{"compound": "Cu2LiP2Y", "space_group": "P-3m1", "system": "(10-10) surface, t_film = 3.4 Å", "method": "BEEF-vdW", "work function Φ [eV]": 4.34}